[DFT-HSE06] wurtzite GaN in P63mc, Cd on Ga's site next to Si on Ga's site, charge +1, spin 1/2, about C1 symmetry, nucleus: Ga with 4 N at 1.92 to 1.99 Å, 1.95 Å from the atom with the most spin (remark: the isotropic part lacks core polarization): smallest-magnitude principal value of the ⁶⁹Ga hyperfine tensor = -92.6 MHz, intermediate-magnitude principal value of the ⁶⁹Ga hyperfine tensor = -96.1 MHz, ⁶⁹Ga A-tensor eigenvalue of largest magnitude = -97.5 MHz